Task: estimate the r2SCAN+rVV10 result for a random alloy of Pb0.75Mn0.25Se (Fm-3m).
Answer: mixing energy 45.1 meV/atom, interaction parameter 0.481 eV per shared site, density 7.69 g/cm³ and volume above Vegard's law 1.5 %

Task: estimate the r²SCAN result for a random alloy of V0.25Nb0.75Pt2 (Immm).
Answer: mixing energy 6.7 meV/atom, interaction parameter 0.107 eV per shared site, density 16.87 g/cm³ and volume above Vegard's law 0.1 %

Q: What does r2SCAN+U give for a random alloy of Ni0.5Fe0.5TiO3 (R-3)?
A: The mixing energy is 3.1 meV/atom, the interaction parameter is 0.063 eV per shared site, the net spin moment is 0.00 μB/atom, the density is 4.90 g/cm³ and the volume above Vegard's law is 0.0 %.

Q: What does r2SCAN+rVV10 give for a substitutionally disordered alloy of Ca1.5Sr1.5SiO (Pnma)?
A: The mixing energy is 23.3 meV/atom, the interaction parameter is 0.155 eV per shared site, the density is 3.41 g/cm³ and the volume above Vegard's law is 0.4 %.